Simulation summary

Compound & Symmetry & System & Theory & Total spin magnetic moment of the cell [μB] & Maximum spin magnetic moment on a single atom [μB] \\
\hline
trigonal Al1 N2 Y1 & P3m1, no. 156 & substitutional C on the N site (C$_\text{N}$) (site 6 of 6), C doping level: 16.7% & PBEsol & 0.934 & 0.300 \\